DFT results

wurtzite AlN (P63mc), S on N's site next to Sc on Al's site, in its lowest form at each charge / HSE06 hybrid DFT (remark: not checked against measurements) / relaxation volume (charge +1, Fermi level at the valence band top) 18.6 Å³ / relaxation volume (charge +1, Fermi level at the conduction band bottom) 25.6 Å³ / slope of the formation energy with tensile biaxial strain in the (001) plane (charge +1, Fermi level at the valence band top) -366 meV/% / slope of the formation energy with tensile strain under uniaxial stress along [100] (charge +1, Fermi level at the valence band top) -130 meV/%
amorphous oxide of In and Ga in the atomic ratio 2:1, O atom (bonded to 2 In and 1 Ga at 1.84 to 2.17 Å), quenched, defect-free, sample ID 7 / LAK on r2SCAN geometries (remark: such values missed their lab check; a learned potential made the glass) / quadrupole coupling C_Q of ¹⁷O 4.65 MHz
amorphous oxide of Ga and Zn in the atomic ratio 2:1, Ga atom (bonded to 4 O at 1.80 to 1.91 Å), quenched, defect-free, sample ID 3 / LAK on r2SCAN geometries (remark: such values missed their lab check; a learned potential made the glass) / quadrupole coupling C_Q of ⁷¹Ga -19.9 MHz
α-cristobalite SiO₂(101) slab bearing 4.9 single silanols (≡Si-OH) per square nanometer of surface, band of the Si-O stretch of OH bonded to Hf and Si (one mode per cell) at the reacting site after the step Hf-O-H* + ZnEt2 → Hf-O-ZnEt* + C2H6 (earlier: HfCl4 binds at O-H and loses Cl as HCl, then H2O replaces the grafted group's Cl with OH, releasing HCl (three times)), in-plane cell area of 1.6 nm² / rev-vdW-DF2 (remark: the product may have lower forms) / mean length of the stretching bonds 1.680 Å
clean (110) surface of molybdenum, band of the in-plane vibration of H bonded to three Mo (the higher in wavenumber of 2 such; one mode per cell) at the reacting site before the step NMe2* + H* → HNMe2 (earlier: HNMe2 dissociates at a bond to H), in-plane cell area of 1.1 nm² / GGA-PBEsol (remark: such values missed their lab check in r2SCAN+rVV10) / harmonic wavenumber 847 cm-1
2H-tungsten diselenide, O–vacancy complex (OSe–VSe), 2H polytype, at the measured lattice, charge -1, Cs but nearly C3v symmetry, local vibrational mode: the 3rd highest of 3 / r2SCAN meta-GGA / isotope shift of the harmonic wavenumber (¹⁸O in place of ¹⁶O at the defect's O) -26.1 cm-1
HfZrO₄ (HZO) (Pc), C–La complex (CO–LaZr), polar orthorhombic phase, Hf and Zr in alternate (001) planes, charge 0, spin 1/2, on the O site with 1 Hf and 2 Zr at a mean 2.11 Å, about C1 symmetry, nucleus: Zr with 7 O at 2.00 to 2.45 Å and 1 C at 2.18 Å, 2.18 Å from the atom with the most spin / HSE06 hybrid DFT / net f spin on the atom (in its PAW sphere) 0.001 electrons
amorphous Si₂N₂O slab with 1.7 NH₂/nm², 3.4 OH/nm² and 3.4 NH/nm² on its surface, surface N atom (bonded to 2 Si, and to C of the adsorbate; 2.7 Å below the adsorbate-free surface's top heavy atom) beside reacted CF2 (inserted into a surface Si-N bond), adsorbate coverage of 0.85 per nm² / PBEsol ΔSCF on r2SCAN+rVV10 geometries (remark: its lab check passed, but had no case like this; one small patch, and a learned potential made the glass; the surface is metastable, as it has a lower form; other products may be lower) / core-level N 1s binding energy (from the vacuum level of the adsorbate-free surface, calibrated to one measured line) 403.23 eV / core-level N 1s binding-energy shift (relative to the substrate's own line) 0.94 eV